At the MS0 level, a 2D form of TeAsCl [P3m1] (N = 2 layers) shows a hole effective mass mh* harmonically averaged over directions of 0.817 m₀.
At the MS0 level, NaICl2 [P6_3/mmc] shows a hole effective mass mh* harmonically averaged over directions of 1.411 m₀.
According to DFT (r2SCAN), LaFCl2 [Cmcm] has a hole effective mass mh* harmonically averaged over directions of 1.335 m₀.
According to rVV10, a 2D form of ZrOTe [P4/nmm] (N = 2 layers) has a hole effective mass mh* harmonically averaged over directions of 0.338 m₀.
At the DFT (PBEsol) level, TiHf2Mg3N6 [C2/m] shows a hole effective mass mh* harmonically averaged over directions of 0.434 m₀, a polycrystalline shear modulus in the Voigt-Reuss-Hill approximation of 145.6 GPa, a Hill Young's modulus EH of 350.4 GPa, a ν_VRH of 0.203 and a longitudinal wave speed cL in a polycrystal of 7.322 km s⁻¹.
According to DFT (PBEsol), BeCd3SeTe3 [Cm] has a hole effective mass mh* harmonically averaged over directions of 0.241 m₀, a polycrystalline shear modulus in the Voigt-Reuss-Hill approximation of 16.74 GPa, a Hill Young's modulus EH of 44.77 GPa, a highest Gamma-point phonon wavenumber of the calculated cell of 427.1 cm^-1, a ν_VRH of 0.337 and a longitudinal wave speed cL in a polycrystal of 3.449 km s⁻¹.
According to BLYP+D3(BJ), Au2ZnMgRb2Te4 [C222] has a hole effective mass mh* harmonically averaged over directions of 0.649 m₀.
At the DFT-LDA level, a 2D form of TiCl2 [R3m] (layer count 1) shows a hole effective mass mh* harmonically averaged over directions of 0.598 m₀.
At the DFT (PBEsol) level, Cd4TeSe3 [P-43m] shows a hole effective mass mh* harmonically averaged over directions of 0.121 m₀, a highest Gamma-point phonon wavenumber of the calculated cell of 178.4 cm^-1 and a mixing energy relative to CdSe and CdTe in the F-43m structure of 10.55 meV/atom.
According to rVV10, MgLiCl2Br [P2_1/m] has a hole effective mass mh* harmonically averaged over directions of 2.992 m₀, a polycrystalline shear modulus in the Voigt-Reuss-Hill approximation of 11.67 GPa, a Hill Young's modulus EH of 29.66 GPa, a ν_VRH of 0.271 and a longitudinal wave speed cL in a polycrystal of 3.698 km s⁻¹.
According to hybrid DFT (HSE06), In3Hg2Ag3Te6Se2 [P1] has a hole effective mass mh* harmonically averaged over directions of 0.155 m₀ and a mixing energy relative to Ag3Hg2In3Te8 and Ag3Hg2In3Se8 in the P-4 structure of 8.894 meV/atom.
According to DFT (PBEsol), half-Heusler RhTiSb has a hole effective mass mh* harmonically averaged over directions of 0.691 m₀, a polycrystalline shear modulus in the Voigt-Reuss-Hill approximation of 60.42 GPa, a Hill Young's modulus EH of 160.7 GPa, a second-order elastic constant C11 of 229.4 GPa and a second-order elastic constant C12 of 121.0 GPa.
At the DFT (PBEsol) level, Al2Ga2InSb5 [Cm] shows a hole effective mass mh* harmonically averaged over directions of 0.081 m₀, a polycrystalline shear modulus in the Voigt-Reuss-Hill approximation of 27.95 GPa, a Hill Young's modulus EH of 70.78 GPa, a ν_VRH of 0.266 and an empirical-model Hv of 4.220 GPa.
According to rev-vdW-DF2, GaAl3Mg4S10 [Cm] has a hole effective mass mh* harmonically averaged over directions of 0.813 m₀ and a mixing energy relative to Mg2Ga2S5 and Mg2Al2S5 in the P-3m1 structure of 0.200 meV/atom.
At the SCAN level, Bi2CaSr4O2 [P4/mmm] shows a hole effective mass mh* harmonically averaged over directions of 0.181 m₀ and a mixing energy relative to Sr5Bi2O2 and Ca5Bi2O2 in the P4/mmm structure of -13.16 meV/atom.
At the DFT-LDA level, AuBa2S2Cl [C2/m] (remark: doubtful: the cells may differ in a second way, such as a distortion that only some of them made, so their differences needn't come from the stated change) shows a hole effective mass mh* harmonically averaged over directions of 1.553 m₀.
At the r²SCAN+D3(BJ) level, In2Sb4Te9 [Cm] (remark: doubtful: the gap is so narrow that the bands may be inverted) shows a hole effective mass mh* harmonically averaged over directions of 0.306 m₀.
According to TASK, Sc2YN3 [Cmcm] has a hole effective mass mh* harmonically averaged over directions of 0.365 m₀.
At the DFT (r2SCAN) level, AgYSe2 [P-3m1] shows a hole effective mass mh* harmonically averaged over directions of 0.347 m₀.
According to DFT (PBEsol), Bi2Si2O7 [C2/m] has a hole effective mass mh* harmonically averaged over directions of 0.894 m₀.
At the DFT-LDA level, HgCdZnS3 [Cc] shows a hole effective mass mh* harmonically averaged over directions of 0.199 m₀.
At the hybrid DFT (HSE06) level, hafnon (HfSiO4) shows a hole effective mass mh* harmonically averaged over directions of 2.280 m₀.
At the TASK level, ZrHfPbBaO6 [Cm] (remark: doubtful) shows a hole effective mass mh* harmonically averaged over directions of 1.609 m₀.
At the MS1 level, Hf2PbBaO6 [Fm-3m] (remark: doubtful) shows a hole effective mass mh* harmonically averaged over directions of 1.600 m₀.
According to DFT (r2SCAN), GaBP2 [Cmmm] has a hole effective mass mh* harmonically averaged over directions of 0.345 m₀, a polycrystalline shear modulus in the Voigt-Reuss-Hill approximation of 71.99 GPa, a Hill Young's modulus EH of 176.9 GPa, a mixing energy relative to GaP and BP in the P42/mnm structure of 153.0 meV/atom, a ν_VRH of 0.229 and an empirical-model Hv of 10.87 GPa.
According to DFT (r2SCAN), Al5P4Sb [I-4] has a hole effective mass mh* harmonically averaged over directions of 0.353 m₀.
At the r²SCAN+D3(BJ)+SOC level, a 2D form of BiInS [C2/m] (N = 2 layers) shows a hole effective mass mh* harmonically averaged over directions of 0.207 m₀.
According to DFT (PBEsol), PtBaO3 [C2/m] (remark: doubtful) has a hole effective mass mh* harmonically averaged over directions of 1.981 m₀.
At the DFT (PBEsol) level, ZnCd3S3Te [Pm] shows a hole effective mass mh* harmonically averaged over directions of 0.256 m₀.
At the DFT (PBEsol) level, KBa2SbO [C2/m] (remark: doubtful: the gap is so narrow that the bands may be inverted) shows a hole effective mass mh* harmonically averaged over directions of 0.144 m₀.
According to DFT-LDA, Tl2HSBr [P2_1/m] has a hole effective mass mh* harmonically averaged over directions of 0.822 m₀.
At the LDA+U level, dittmarite-type KH2MnPO5 (remark: not the ground state) shows a hole effective mass mh* harmonically averaged over directions of 2.140 m₀ and a largest local magnetic moment (spin contribution) of 4.673 μ_B.